Calculated properties

r²SCAN gives RbC2N3 (space group P2_1/c) an a-axis hole effective mass of 4.8 m_0.
r²SCAN gives Tl2PbNpF8 (space group I-4m2) an in-plane (ab) hole effective mass of 6.5 m_0 and an effective mass of holes in the c direction of 3.7 m_0.
r²SCAN+rVV10 predicts that C7H7KO6S (space group P-1) has a m_h* (∥ b) of 1.3 m_0 and a hole effective mass at 13° from the c* axis of 23 m_0.
r²SCAN+rVV10 predicts that C30H10Eu4O26 (space group P-1) has an a-axis hole effective mass of 2.5 m_0 and a hole effective mass m_h* at 22° to the [01−1] axis of 37 m_0.
r²SCAN+U gives NiTl2F4 (space group I4/mmm) an in-plane (ab) hole effective mass of 1.6 m_0 and an effective mass of holes in the c direction of 4.7 m_0.
r²SCAN+rVV10 gives Ag2GeSiSe4 (space group Pmn21) an a-axis hole effective mass of 0.25 m_0, a m_h* (∥ b) of 0.64 m_0 and an effective mass of holes in the c direction of 3.2 m_0.
r²SCAN+rVV10 predicts that AgRb5P2 (space group P6_3/mmc) has an in-plane (ab) hole effective mass of 2.2 m_0 and an effective mass of holes in the c direction of 2.2 m_0.
r²SCAN+rVV10 predicts that CsNaZnTe2 (space group C2/c) has a hole band mass in a direction inclined at 10° to [100] of 0.47 m_0, a m_h* (∥ b) of 1.2 m_0 and a hole effective mass at 10° from the c* axis of 1.9 m_0.
r²SCAN predicts that Ac2UNpO8 (space group P-1) has a hole effective mass m_h* at 14° to the [111] axis of 29 m_0, a hole effective mass m_h* at 17° to the [11−1] axis of 33 m_0 and a hole effective mass m_h* at 9° to the [1−10] axis of 36 m_0.
r²SCAN+rVV10 gives Ra3Li4As4 (space group Immm) a m_h* (∥ b) of 0.32 m_0, an a-axis hole effective mass of 0.33 m_0 and an effective mass of holes in the c direction of 7.5 m_0.
r²SCAN predicts that ZrBi3Ag3S8 (space group R-3m) has an in-plane (ab) hole effective mass of 0.23 m_0 and an effective mass of holes in the c direction of 0.52 m_0.
r²SCAN gives InFrO2 (space group I-42d) an in-plane (ab) hole effective mass of 5.8 m_0 and an effective mass of holes in the c direction of 2.8 m_0.
r²SCAN gives MgInGaO4 (space group R3m) an in-plane (ab) hole effective mass of 4.1 m_0 and an effective mass of holes in the c direction of 4.2 m_0.
r²SCAN+rVV10 predicts that AgCs2Sb (space group Cmcm) has an a-axis hole effective mass of 1.5 m_0, a m_h* (∥ b) of 3.2 m_0 and an effective mass of holes in the c direction of 3.7 m_0.
r²SCAN gives IrMg2Li3O6 (space group C2/m) a m_h* (∥ b) of 1.6 m_0 and a hole band mass in a direction inclined at 2° to [100] of 4.4 m_0.
r²SCAN+rVV10 gives KTlCuBr6 (space group P1) a hole band mass in a direction inclined at 8° to [100] of 5.9 m_0 and a hole effective mass m_h* at 22° to the [111] axis of 38 m_0.